[LDA] niobium(IV) telluride (NbTe2) in P6_3/mmc, No. 194 (remark: doubtful: it includes the strain energy of another functional's geometry): formation energy = -0.4 eV/atom
[GGA-PBEsol] MgZr3Pt2 in P4/mmm, No. 123: formation energy = -0.6 eV/atom
[r²SCAN] Ta6Zr6PdPt3 in R3, No. 146: formation energy = -0.4 eV/atom
[LDA] Ti4Co3IrAs4 in P-43m, No. 215 (remark: doubtful: it includes the strain energy of another functional's geometry): formation energy = -0.9 eV/atom
[MS2] Na3GaI4 in I4/mmm, No. 139 (remark: doubtful: it includes the strain energy of another functional's geometry): formation energy = -1.2 eV/atom
[MACE-MPA-0 (machine-learned potential)] LaYAsSb in R3m, No. 160: formation energy = -1.4 eV/atom
[r²SCAN] Sr2RhPt3Si4 in P-4m2, No. 115: formation energy = -1.0 eV/atom
[GGA-PBEsol] Sn8Si7C in R3m, No. 160: formation energy = 0.3 eV/atom
[HSE06+D3(BJ)] Sc2SSeTe in Pm (remark: doubtful: it includes the strain energy of another functional's geometry): formation energy = -1.8 eV/atom
[HSE06] ordered CaI1.5Br0.5 in P-3m1, No. 164: formation energy = -1.6 eV/atom
[r²SCAN] Co3PdNi2 in P2/m, No. 10: formation energy = 0.0 eV/atom
[rVV10] B3Al5As3Sb5 in R3m (remark: doubtful: it includes the strain energy of another functional's geometry): formation energy = 0.1 eV/atom
[r²SCAN] Hf3Mo2C3N2 in I4/mmm, No. 139: formation energy = -1.0 eV/atom
[GGA-PBEsol] Ta2SnO6 in C2/m, No. 12: formation energy = -2.5 eV/atom
[mBEEF] HfZr2PtSe8 in P1, No. 1 (remark: doubtful: it includes the strain energy of another functional's geometry): formation energy = -1.1 eV/atom
[PET-OMAD-S (machine-learned potential)] InGa3P2As2 in R3m: formation energy = -0.3 eV/atom
[MACE-MPA-0 (machine-learned potential)] InCdBi in Pnma, No. 62: formation energy = 0.0 eV/atom
[LDA] MgHgPb2P4 in I-4, No. 82 (remark: doubtful: it includes the strain energy of another functional's geometry): formation energy = 0.0 eV/atom
[LDA] Sc2Ag2Cu2CdIn in P-4m2: formation energy = -0.3 eV/atom
[rSCAN] BeAg2GeTe3S in P1: formation energy = -0.3 eV/atom
[GGA-PBEsol] Al7PSb6 in I-4m2: formation energy = -0.1 eV/atom
[mBEEF] Hf2InO in P6_3/mmc, No. 194: formation energy = -1.3 eV/atom
[r2SCAN+D3(BJ)] C5H10N10S2 in P-1: formation energy = 0.2 eV/atom
[GGA-PBEsol] Pb3HgTe4 in C2/c, No. 15, P1-type order, 42% pairs of dissimilar atoms: formation energy = -0.3 eV/atom